Q: What does SevenNet-l3i5 (machine-learned potential) give for NiPtAgAl (P4mm) (remark: doubtful: it relaxed to a cell whose proportions differ from the given one's by over 8%)?
A: The elastic stiffness coefficient c$_{11}$ is 150.1 GPa, the elastic stiffness coefficient c$_{12}$ is 152.2 GPa, the elastic stiffness coefficient c$_{13}$ is 147.0 GPa, the elastic stiffness coefficient c$_{33}$ is 159.4 GPa and the elastic stiffness coefficient c$_{44}$ is 61.33 GPa.

Task: estimate the PET-MAD-S 1.6 (machine-learned potential) result for YGaAl2N4 (P3m1) (remark: doubtful: the cell is unstable against strain in DFT).
Answer: elastic stiffness coefficient c$_{11}$ 284.5 GPa, elastic stiffness coefficient c$_{12}$ 96.01 GPa, elastic stiffness coefficient c$_{13}$ 107.4 GPa, elastic stiffness coefficient c$_{33}$ 307.3 GPa and elastic stiffness coefficient c$_{44}$ -33.50 GPa